DFT results

Crystal & Symmetry & System & Method & Remark & Result \\
\hline
ordered GaSe$_{0.25}$S$_{0.75}$ & P1 & $\mathrm{Hg_{Ga}}$ (site 2 of 4), substitution level 1/16 & PBE+D3(BJ) & - & cell length a 3.688 Å; b lattice parameter 6.395 Å; unit-cell parameter c 7.967 Å; mean dopant-site bond length (CN = 4) 2.615 Å; ΔV/V (per-atom volumes) 0.216 % \\
PdZn & R$\bar{3}$m & $\mathrm{Zn_{Pd}}^{0}$, supercell of 32 atoms, under palladium-rich conditions & DFT-PBE & doubtful: it includes the strain energy of another functional's geometry & ΔE$_f$ 1.14 eV \\
Ge$_2$SiSn$_3$ & P3m1 & $\mathrm{V_{Si}}^{0}$, 24-site supercell, all Δμ = 0 relative to the elemental phases & DFT-PBE & doubtful: it includes the strain energy of another functional's geometry & ΔE$_f$ -0.59 eV \\
GaIn$_2$N$_3$ & Cmc2$_1$ & - & PET-OMat-S (machine-learned potential) & - & formation energy per atom -0.12 eV per atom \\
MnCo2 & P-3m1 & (0001) surface, 17.6 Å film & DFT-r2SCAN & doubtful & density of states within about 0.2 eV of the Fermi energy 1.465 states/eV per atom \\
ordered TiSi$_{0.75}$Ge$_{0.25}$ & Cmmm & $\mathrm{Sc_{Ti}}$ (site 1 of 2), 25% Sc substitution & DFT-PBE & - & density of states within about 0.4 eV of the Fermi energy 0.719 states/eV per atom \\
MoNbS$_4$ & P$\bar{6}$m2 & $\mathrm{Ta_{Nb}}$, 1-in-4 doping, with +3% equibiaxial strain parallel to (0001) & optB88-vdW & doubtful: it includes the strain energy of another functional's geometry & ΔE$_{sub}$ 0.00 eV \\
MoPt$_2$ (010) & Immm & 7.9 Å thick film & DFT-PBEsol & - & surface energy σ 3.12 J/m² \\